Task: estimate the GGA-PBEsol result for tetragonal MoWO6 [No. 99] (remark: doubtful: two programs disagree under PBEsol).
Answer: minimum optical phonon frequency ω_min at the Γ point (imaginary modes negative) -410.6 1/cm

Task: estimate the rev-vdW-DF2 result for orthorhombic Bi2S2Te [No. 71].
Answer: minimum optical phonon frequency ω_min at the Γ point (imaginary modes negative) -39.95 1/cm

Q: What does DFT-LDA give for cubic Mg2Cu [No. 225] (in the Mg2Ni lattice)?
A: The minimum optical phonon frequency ω_min at the Γ point (imaginary modes negative) is 226.7 1/cm.

Task: estimate the GAM result for HfCuSiP [P4/nmm].
Answer: minimum optical phonon frequency ω_min at the Γ point (imaginary modes negative) 116.2 1/cm

Task: estimate the rVV10 result for triclinic C12H4I4O2S4 [No. 2] (at a pressure of 4.5 GPa).
Answer: minimum optical phonon frequency ω_min at the Γ point (imaginary modes negative) 51.15 1/cm

Task: estimate the MACE-MPA-0 (machine-learned potential) result for tetragonal Ti4FeZn [No. 123].
Answer: minimum optical phonon frequency ω_min at the Γ point (imaginary modes negative) 115.4 1/cm

Q: What does MACE-MPA-0 (machine-learned potential) give for TiBiO3 [R-3c]?
A: The minimum optical phonon frequency ω_min at the Γ point (imaginary modes negative) is -144.6 1/cm.

Task: estimate the GGA-PBEsol result for trigonal Sr2ZnO3 [No. 164].
Answer: minimum optical phonon frequency ω_min at the Γ point (imaginary modes negative) -30.35 1/cm, average high-frequency dielectric constant 4.535, mean long-wavelength refractive index 2.130 and double refraction (n_e − n_o) -0.065

Task: estimate the HSE result for monoclinic Nb2V2Si3 [No. 12].
Answer: minimum optical phonon frequency ω_min at the Γ point (imaginary modes negative) 131.7 1/cm

Task: estimate the MACE-MPA-0 (machine-learned potential) result for monoclinic Cu4MnSi2S7 [No. 5].
Answer: minimum optical phonon frequency ω_min at the Γ point (imaginary modes negative) 68.61 1/cm

Task: estimate the GGA-PBEsol result for CuGe4 [P3121].
Answer: minimum optical phonon frequency ω_min at the Γ point (imaginary modes negative) 52.33 1/cm

Q: What does rVV10 give for triclinic C6H4F4Br2P2 [No. 2]?
A: The minimum optical phonon frequency ω_min at the Γ point (imaginary modes negative) is 27.99 1/cm.

Task: estimate the EAM (force field) result for orthorhombic Fe5Pt4Ni [No. 47].
Answer: minimum optical phonon frequency ω_min at the Γ point (imaginary modes negative) 27.84 1/cm

Task: estimate the GGA-PBEsol result for rhombohedral CsCdP3O6 [No. 146].
Answer: minimum optical phonon frequency ω_min at the Γ point (imaginary modes negative) 64.55 1/cm, average high-frequency dielectric constant 3.462, mean long-wavelength refractive index 1.861 and double refraction (n_e − n_o) -0.009

Task: estimate the PET-MAD-S 1.6 (machine-learned potential) result for orthorhombic ScB4N5 [No. 44].
Answer: minimum optical phonon frequency ω_min at the Γ point (imaginary modes negative) 159.3 1/cm

Q: What does GGA-PBEsol give for monoclinic IrCu11 [No. 12]?
A: The minimum optical phonon frequency ω_min at the Γ point (imaginary modes negative) is 98.79 1/cm.

Q: What does PET-MAD-S 1.6 (machine-learned potential) give for orthorhombic K2Au2TiTe4 [No. 21]?
A: The minimum optical phonon frequency ω_min at the Γ point (imaginary modes negative) is 10.46 1/cm.

Q: What does PET-OMat-S (machine-learned potential) give for cubic CsSrH3 [No. 221] (+2% [001] uniaxial strain)?
A: The minimum optical phonon frequency ω_min at the Γ point (imaginary modes negative) is 53.68 1/cm.

Q: What does PET-MAD-S 1.6 (machine-learned potential) give for hexagonal Ti6Sn2As [No. 189]?
A: The minimum optical phonon frequency ω_min at the Γ point (imaginary modes negative) is 97.85 1/cm.

Q: What does DFT-LDA give for tetragonal ZnY2GeN4 [No. 121]?
A: The minimum optical phonon frequency ω_min at the Γ point (imaginary modes negative) is 147.9 1/cm.

Q: What does MACE-MPA-0+D3(BJ) (machine-learned potential) give for monoclinic K2CaCd2Te4 [No. 12]?
A: The minimum optical phonon frequency ω_min at the Γ point (imaginary modes negative) is 38.33 1/cm.

Task: estimate the PET-OMat-S (machine-learned potential) result for Cs2AuSb [Cmcm].
Answer: minimum optical phonon frequency ω_min at the Γ point (imaginary modes negative) 31.39 1/cm

Task: estimate the PET-OMat-S (machine-learned potential) result for trigonal Sr3Y2MoO9 [No. 164].
Answer: minimum optical phonon frequency ω_min at the Γ point (imaginary modes negative) -147.8 1/cm

Q: What does SevenNet-0 (machine-learned potential) give for cubic CoRu2Sb [No. 225]?
A: The minimum optical phonon frequency ω_min at the Γ point (imaginary modes negative) is -58.52 1/cm.